DFT results

Within r²SCAN, O vacancy in the vicinity of the a-SiO2/a-Al2O3 interface (at a depth of 1.7 Å in amorphous SiO2 from interface 1) (remark: one site in one model; shallow levels aren't counted) is found to have a q(EF = E_VBM), a-Al2O3 of 2 e and an equilibrium charge state at EF = EC in a-Al2O3 of 0.00 e.